Simulation summary

r2SCAN meta-GGA run on AlIrWTi (No. 216) (remark: without LO-TO splitting) finished: top optical phonon = 320 cm-1
DFT (PBEsol) run on TiHf₂C₃ (No. 164) (remark: without LO-TO splitting) finished: top optical phonon = 681 cm-1
SevenNet-l3i5 (machine-learned potential) run on AuCu3-type Pt₃Y (remark: without LO-TO splitting) finished: top optical phonon = 194 cm-1
DFT (PBEsol) run on KO₃Br (No. 160), (0001) plane strained biaxially by +3.6% (remark: without LO-TO splitting) finished: top optical phonon = 769 cm-1